Compound & Symmetry & Method & Result \\
\hline
tetragonal Zr$_{12}$Zn$_3$Al & P4/mmm & r2SCAN & nearest-neighbour Zr–Zn distance 3.06 Å; shortest Zr–Zr bond length 3.06 Å; nearest-neighbour Zr–Al distance 3.08 Å \\
monoclinic NaSrB$_5$O$_9$ & P2$_1$/c & r2SCAN & hole effective mass at 8° from the a* axis 11 m_0; effective hole mass parallel to b 13 m_0; hole effective mass at 8° from the c axis 21 m_0 \\
orthorhombic YRhAl$_4$ & Cmcm & r2SCAN & rigidity modulus 57.5 GPa; Young's modulus 145 GPa; Poisson's ratio (μ) 0.26; mass per unit volume 4.60 g/cm3; bulk modulus under hydrostatic loading 99.4 GPa; universal elastic anisotropy index 0.28 \\
BaCa2MgPd & P4/mmm & r2SCAN & magnetisation μ$_{0M}$ 0.055 T; degree of spin polarisation at the Fermi energy 10 % \\
tetragonal Ca$_5$Mg$_3$ & P4/mmm & r2SCAN & interband contribution to ε$_2$ at 0.5 eV 43; interband contribution to ε$_2$ at 0.75 eV 21; interband contribution to ε$_2$ at 1 eV 19; interband contribution to ε$_2$ at 1.25 eV 12; interband contribution to ε$_2$ at 1.5 eV 7.4; interband contribution to ε$_2$ at 2 eV 3.9 \\
monoclinic Ta$_6$S & - & r2SCAN & K$_0$ 205 GPa \\
hexagonal Sc$_2$As & P$\bar{6}$2m & r2SCAN & average Bader volume of Sc 14.1 Å³; average Bader volume of As 31.6 Å³ \\
monoclinic LaMnZn$_{11}$ & C2/m & r2SCAN & Zn 3d orbital occupancy per atom 10; centroid of the occupied Zn 3d PDOS (E$_F$ = 0) -7.66 eV \\
Tl3Cr2PaS6 & C2/m & r2SCAN & density of states at the Fermi level 0.36 per eV per atom \\
orthorhombic C$_{12}$H$_8$INO$_2$ & Fdd2 & r2SCAN+rVV10 & calculated minimum direct band gap 1.98 eV; calculated electronic band gap E$_g$ with SOC included 1.83 eV \\
TbRe2 & P63/mmc & r2SCAN & L* 82; color coordinate a* 0.00; b* coordinate in CIELAB colour space 5; CIE 1976 a,b chroma 5 \\
monoclinic Ti$_2$Ga$_3$Al$_4$ & C2/m & r2SCAN & product of resistivity and electron mean free path along the least favourable axis 22.6 ×10⁻¹⁶ Ω m² \\